{"compound": "clean copper (111) surface", "system": "reaction Ru(chd)(CO)3 → Ru(chd)(CO)2* + CO* (Ru(chd)(CO)3 = tricarbonyl(1,3-cyclohexadiene)ruthenium) at a full inhibitor layer of pyridine (bound by pyridine → C5H4N* + ½ H2; 4.7 per nm²), less one molecule per cell,, 1.48 nm² slab cell, gas phase at 10 Pa", "method": "transition-state theory on optB88-vdW//r2SCAN+rVV10", "remark": "not checked against measurements; an unconfirmed saddle; the inhibitors move aside, over an unknown barrier; with estimated vibrations", "Arrhenius activation energy of the reaction from the adsorbed state (250 °C) [eV]": 1.89, "log10 of the rate constant of the reaction from the adsorbed state in s⁻¹ (250 °C)": -5.7, "log10 of the reverse rate constant in s⁻¹ (250 °C)": 12.4, "log10 of the forward rate per site in s⁻¹, ignoring the reverse reaction (250 °C)": -12.5}
{"compound": "non-crystalline HfO2 with 6.7 surface OH groups per square nanometer", "system": "reaction [C4H7O2]* + Hf(NMe2)4 → NMe2* + [C4H7O2]Hf(NMe2)3* (Hf(NMe2)4 = tetrakis(dimethylamido)hafnium) at a full inhibitor layer of butanoic acid (bound by nPrCOOH + OH* → C4H7O2* + H2O; 5.0 per nm²), 1.19 nm² slab cell, gas phase at 10 Pa", "method": "transition-state theory on rev-vdW-DF2//r2SCAN+rVV10", "remark": "not checked against measurements; from a constrained structure, not a true saddle; one patch of a glass that a learned potential made; with estimated vibrations", "Arrhenius activation energy of the reaction from the adsorbed state (250 °C) [eV]": 3.61, "log10 of the rate constant of the reaction from the adsorbed state in s⁻¹ (250 °C)": -27.3, "log10 of the reaction probability per collision (250 °C)": -41.5}
{"compound": "Si(100)-(2×1), with one H on each dimer atom, carrying the product of Si-H* + Ru(C6H6)(chd) → Si-Ru(C6H6)(chd·H)*", "system": "reaction Ru(C6H6)(chd·H)* + H2 → Ru(chd·H)(H2)* + C6H6 (with the co-reactant's H-H bond parted), 1.18 nm² cell, gas at 10 Pa", "method": "transition-state theory on optB88-vdW//r2SCAN+rVV10", "remark": "not checked against measurements; a higher saddle may lie on the way; a lower path may exist; with estimated vibrations", "Arrhenius activation energy of the reaction from the adsorbed state (250 °C) [eV]": 0.88, "log10 of the rate constant of the reaction from the adsorbed state in s⁻¹ (250 °C)": 2.9, "log10 of the reaction probability per collision (250 °C)": -9.3}
{"compound": "clean ruthenium (0001) surface", "system": "reaction HfCl4 → HfCl4* (between the inhibitors) at a full inhibitor layer of ethanol (bound by EtOH → C2H5O* + ½ H2; 5.7 per nm²), 1.57 nm² slab cell, gas phase at 10 Pa", "method": "transition-state theory on r2SCAN+rVV10", "remark": "not checked against measurements; from a constrained structure, not a true saddle; the inhibitors move aside, over an unknown barrier; the top may be a constrained point on the way into the layer; with estimated vibrations", "Arrhenius activation energy of the reaction from the adsorbed state (250 °C) [eV]": 0.25, "log10 of the rate constant of the reaction from the adsorbed state in s⁻¹ (250 °C)": 9.7}